Simulation summary

According to HISS, a Si vacancy near the interface of pseudomorphic Si0.5Ge0.5 on Si(001) (2.1 Å into the Si0.5Ge0.5 from interface 1, at a site bonded to 2 Ge + 2 Si) (remark: one site in one model; a nearby site is lower; a lower state of another sort isn't counted; the same calculation in HSE06 missed its lab check) has a trap energy ET − EV for the 0/-1 transition, with respect to the Si₀.₅Ge₀.₅ valence band of 0.46 eV. According to HISS, a Si dangling bond (backed by two Si and one Ge, a centre of the Pb family) near the interface of SiO₂/Si₀.₅Ge₀.₅(001) interface with the Si₀.₅Ge₀.₅ strained to Si (0.9 Å from interface 1 on the Si₀.₅Ge₀.₅ side) (remark: one site in one model; the same calculation in HSE06 failed its lab check on Si and SiC) has a trap energy ET − EV for the 0/-1 transition, with respect to the Si₀.₅Ge₀.₅ valence band of 0.62 eV. According to r2SCAN, an interfacial Si dangling bond with two Si and one Ge neighbours at HfO₂/SiO₂ on Si₀.₅Ge₀.₅(001) coherently strained to Si (d = 0.6 Å into Si₀.₅Ge₀.₅, measured from interface 1 (SiO₂ on the upper (001) face of Si₀.₅Ge₀.₅)) (remark: one site in one model; the same calculation in HSE06 failed its lab check on Si and SiC) has a trap energy ET − EV for the 0/-1 transition, with respect to the Si₀.₅Ge₀.₅ valence band of 0.10 eV.